First-principles data

rev-vdW-DF2 run on Mo((CH3)3CN)2(N(CH3)2)2 adsorbed on Mo(110) precovered with 9.1 CO per nm², 1.75 nm² cell finished: d(H_ads–Mo_surf), shortest = 2.02 angstrom, d(N_ads–Mo_surf), shortest = 2.26 angstrom, d(C_ads–Mo_surf), shortest = 2.66 angstrom, r(C–C) within the adsorbate = 1.54 angstrom, longest Mo-N bond length in the adsorbate = 2.54 angstrom, longest C-N bond length in the adsorbate = 1.46 angstrom